Q: What does strained cells' stresses (r2SCAN+rVV10) give for Na2InAlSn4 in P21, No. 4 (temperature: 900, bands: hse06, carriers: electrons, doping: 19)?
A: The longitudinal modulus, as AMSET was given it is 71 GPa.

Task: estimate the strained cells' stresses (r2SCAN+rVV10) result for AgSi2P3 in Cc, No. 9 (temperature: 600, bands: hse06, carriers: electrons, doping: 19).
Answer: longitudinal modulus, as AMSET was given it 160 GPa